| crystal | space group | case | method | remark | result |
|---|---|---|---|---|---|
| the reaction Ni(iPr-dad)2* → Ni(CH3CH(CH3)NCHCHNC(CH3)CH3)(iPr-dad)* + H* on Al/Ni-terminated NiAl(110) precovered with 7.3 CH3 per nm² | - | 1.64 nm² cell, iPr-dad: 1,4-diisopropyl-1,4-diazabutadiene | rev-vdW-DF2 | this method missed its lab check on clean surfaces' barriers; the barrier may be too high, as the path starts above the reactants' lowest state | forward activation barrier from the adsorbed reactant 1.25 eV; TS energy vs. gas-phase reactant 0.50 eV; change in transition-state energy from the clean surface, with both energies relative to the gas 1.04 eV |
| the reaction Rh(hfac)(CO)2(g) + 5/4 HCHO(g) → Rh(s) + 2 CF3CHO(g) + 1/2 C2H2(g) + 13/4 CO(g) + 1/4 H2(g) | - | hfac: hexafluoroacetylacetonate | RPBE//rev-vdW-DF2 | this method missed its lab check, putting depositions too far uphill | ΔE_el for the reaction 3.24 eV; Gibbs free energy change at 200 °C for gaseous reactants and products each at 1 bar 0.00 eV; Gibbs free energy change at 300 °C for gaseous reactants and products each at 1 bar -0.61 eV; Gibbs free energy change at 400 °C for gaseous reactants and products each at 1 bar -1.21 eV |
| 4H-SiC | P63mc | Cl on C's site next to P on Si's site, 4H polytype, charge 0, Cs symmetry, atom: the defect's P, with 3 C and 3 Si as neighbours | r2SCAN | - | largest wavenumber from the one-atom partial Hessian (rest of the lattice frozen) 528 1/cm; single-atom vibrational frequency along the axis of intermediate stiffness with all other atoms frozen 525 1/cm; single-atom vibrational frequency in the softest direction with all other atoms frozen 388 1/cm |
| H–Si(100)(2×1) with one Si–H bond per dimer atom | - | band of the C-C stretch of CH bonded to two C and Ru (mixed with the bend of CH bonded to two C and Ru; C-C stretch of CH2 bonded to two C; the highest in wavenumber of 3 such; one mode per cell) at the reacting site after the step Si-H* + Ru(EtCp)(dmpd) → Si-Ru(EtCp)* + Hdmpd (dmpd = 2,4-dimethylpentadienyl), supercell cross-section 1.2 nm² | PBEsol | the product may have lower forms | harm. freq. 1465 1/cm |
| Ru(0001) + 1/4 ML O (hcp hollows, 2×2) | - | band of the symmetric C-H stretch of CH3 bonded to C (one mode per cell) at the reacting site after the step ZnEt2 → ZnEt* + Et*, supercell cross-section 1.0 nm² | r2SCAN+rVV10 | not checked against measurements; the product may have lower forms | IR intensity per cell from the dynamic dipole normal to the surface 6.6 km/mol |
| NiF2(110) surface | - | reaction Ni* + 2 F* + 2 SiI4(g) → Ni vacancy + NiI2(g) + 2 SiFI3(g) at a top Ni atom (originally bonded to 5 F), 1.20 nm^2 surface supercell | RPBE//r2SCAN+rVV10 | r2SCAN+rVV10 missed its lab check on which materials etch | energy of the overall reaction per atom removed 0.07 eV |
| In-Ga-Zn oxide (amorphous, 10:1:1 metal atomic ratio) | - | O atom (bonded to 2 In, 1 Ga and 1 Zn; to 1 In, 1 Ga and 1 Zn without the defect; 2.48 Å from the defect) at interstitial H (charge -1; as H on metal; nearest metals Zn at 1.9 Å, Ga at 2.0 Å, In at 2.1 Å, In at 3.1 Å and In at 3.1 Å) | LAK on r2SCAN geometries | such values missed their lab check; a learned potential made the glass; usually not the lowest form at this charge | oxygen-17 quadrupolar coupling C_Q -4.10 MHz |
| monoclinic HfO2(001) bearing 7.6 bridging OH per nm² (hydroxylated) | - | reaction O-H* + O-Sn(NMe2)3* → (O)2Sn(NMe2)2* + HNMe2 (later ligand exchange; following O-H* + Sn(NMe2)4 → O-Sn(NMe2)3* + HNMe2; the grafted Sn is bonded to two O and one OH of the surface), slab area 1.06 nm² per cell | transition-state theory on RPBE//r2SCAN+rVV10 | r2SCAN+rVV10 missed its lab check on barriers | base-10 logarithm of the rate constant in s⁻¹ for crossing the activation barrier at 100 °C 9.3; base-10 logarithm of the rate constant in s⁻¹ for crossing the activation barrier at 200 °C 10.0; base-10 logarithm of the rate constant in s⁻¹ for crossing the activation barrier at 300 °C 10.5; base-10 logarithm of the rate constant in s⁻¹ for crossing the activation barrier at 400 °C 10.8 |
| monoclinic (P21/c) ZrO2 with uncompensated vacancies on 3.12% of the O sites | - | clamped to the polar phase's (111) plane at 0% biaxial strain, in its own lowest orientation, Zr32O62 cell | PBEsol | not checked against measurements; the monoclinic phase is strongly distorted | energy above the polar Pca2_1 film 40.9 meV per formula unit |
| wurtzite GaN | P63mc | Fe on Ga's site next to interstitial N, charge +1, spin 5/2, about C1 symmetry, nucleus: Ga with 4 N at 1.94 to 1.95 Å, 3.16 Å from the atom with the most spin | r2SCAN on HSE06 geometries | a state with opposed spins is lower; not HSE06's ground state | ⁶⁹Ga quadrupolar coupling constant C_Q -5.04 MHz; atomic spin population (Voronoi partitioning) 0.008 electrons |
| hydroxylated (101) surface of α-cristobalite SiO2, 4.9 OH nm⁻², all single silanols | - | reaction O-Sb(NMe2)2* + H2O → O-Sb(NMe2)(OH)* + HNMe2 (co-reactant's ligand exchange; following O-H* + Sb(NMe2)3 → O-Sb(NMe2)2* + HNMe2; the grafted Sb is bonded to one O of the surface), periodic surface cell, 1.63 nm² | r2SCAN+rVV10 | not checked against measurements | energy of adsorption before reaction, with negative values for bound states -0.71 eV |
| amorphous gallium zinc oxide with an atomic Ga:Zn ratio of 1:1 | - | Zn atom (bonded to 5 O; to 4 O without the defect; 3.54 Å from the defect) at interstitial H (charge -1; as H on metal; nearest metals Ga at 1.6 Å, Zn at 2.1 Å, Ga at 2.9 Å, Zn at 3.0 Å and Zn at 3.3 Å) | LAK on r2SCAN geometries | such values missed their lab check; a learned potential made the glass; usually not the lowest form at this charge | ⁶⁷Zn quadrupole coupling constant (C_Q) 15.3 MHz |
| zinc oxide | - | Ni(i) center, net charge: +2, number of unpaired electrons: 2 | r2SCAN | - | minimum principal value of the onsite force-constant tensor Φ_ii of the nickel atom 10.2 eV/Å²; on-site IFC of Ni (intermediate axis) 14.0 eV/Å²; maximum principal value of the onsite force-constant tensor Φ_ii of the nickel atom 14.0 eV/Å² |
| BiSbTe3 | P2/m | Mn(i) center, atomically ordered alloy | DD-RSH-CAM | this charge state isn't settled | minimum Mn–Te interatomic distance in charge state +2 2.91 Å |
| WSSe homobilayer with atomic sequence S-W-Se-Se-W-S from the bottom, stacked midway between AbA BcB and AbA CaC | - | biaxial strain of -2%, stacking sequence read from the bottom up, capital letters denote anions | LDA | not checked against measurements | energy relative to AbA BcB stacking 14.42 meV per unit cell; interlayer separation measured between the facing planes of atoms 3.307 Å |
| In-Ga-Zn oxide (amorphous, 2:1:2 metal atomic ratio) | - | O atom (bonded to 2 In, 1 Ga and 1 Zn; 2.96 Å from the defect) at an O vacancy (charge 0; the missing O was bonded to 2 Ga and 1 Zn; nearest metals Ga at 1.3 Å, Zn at 1.9 Å, Ga at 2.7 Å, Zn at 2.8 Å and In at 3.4 Å) | LAK on r2SCAN geometries | such values missed their lab check; a learned potential made the glass; includes a lasting rearrangement of the glass | oxygen-17 quadrupolar coupling C_Q 2.15 MHz |